Zn2FeWO6 (space group P1) was studied in r2SCAN+U, where its largest spin magnetic moment in an atom-centered sphere equals 3.41 μB.

MgZn6Al2 (space group Immm) was studied in r²SCAN, where its 3d-projected local density of states at the Fermi level per eV per zinc atom equals 0.009 and its 3p-projected local density of states at the Fermi level per eV per aluminum atom equals 0.23.

Ca2Ag2Au3 (space group C2/m) was studied in r²SCAN, where its imaginary dielectric function ε_2 (interband only) at 3 eV equals 4.1 and its imaginary dielectric function ε_2 (interband only) at 5 eV equals 4.8.

C4H5AgN4S2 (space group P-1) was studied in r2SCAN+rVV10, where its avg. Bader charge (Ag) equals 0.50 e, its avg. Bader charge (C) equals 0.69 e, its avg. Bader charge (N) equals -1.09 e, its avg. Bader charge (H) equals 0.18 e and its avg. Bader charge (S) equals 0.10 e.

Rb2CuNiCl6 (space group I4/mmm) was studied in r2SCAN+U, where its theoretical E_gap equals 1.09 eV.

Within r2SCAN+rVV10, RbKI2 (space group R-3m) is found to have a theoretical minimum vertical gap between the valence and conduction bands of 4.49 eV and a theoretical E_gap with SO coupling of 4.17 eV.

Within HSE06, TlRu2(P2O7)2 (space group P-1) is found to have a theoretical minimum vertical gap between the valence and conduction bands of 1.05 eV.

Within r²SCAN, Mo2AlSi3 (space group P4mm) is found to have a 400–700 nm absorption cross section per volume of a sphere in water in the small-particle limit of 5.2 μm²/μm³ and a 700–1350 nm absorption cross section per volume of a sphere in water in the small-particle limit of 4.8 μm²/μm³.

Within r2SCAN+U, ZnMnO3 (space group Pnma) is found to have a site-averaged Mn spin moment (incl. induced contributions) of 3 μB.

Al2Si4O10(O2) (space group P-1) was studied in r2SCAN+rVV10 shifted to the HSE06 gap, where its principal refractive index at 589 nm (27° from a) equals 1.53, its principal refractive index at 589 nm (61° from b) equals 1.53 and its n(589 nm) at 28° from c equals 1.58.

Within r2SCAN+U, NaV6O11 (space group Cmc21) is found to have a ρ_calc of 4.44 g/cm^3.

dicobalt carbide (space group Pnnm) was studied in r²SCAN, where its average QTAIM atomic volume of Co equals 9.5 Å^3 and its average QTAIM atomic volume of C equals 7.9 Å^3.

Within r²SCAN, SrMgGe (space group Pnma) is found to have a m_e* of 0.29 m_e.

Within r²SCAN, CoPd3Cu (space group C2/m) is found to have a local magnetic moment on Co of 2.29 μB.

Ca2PtSn (space group P21/m) was studied in r²SCAN, where its Pt 5d orbital occupancy per atom equals 9.4, its normalized first moment of the occupied Pt 5d projected density of states about E_F equals -2.88 eV, its Sn 5s orbital occupancy per atom equals 1.6, its normalized first moment of the occupied Sn 5s projected density of states about E_F equals -7.44 eV, its Sn 5p orbital occupancy per atom equals 3.8 and its normalized first moment of the occupied Sn 5p projected density of states about E_F equals -1.99 eV.

Within r2SCAN+rVV10, Y3InS (space group Pnma) is found to have an enthalpy of formation of -1.24 eV atom⁻¹.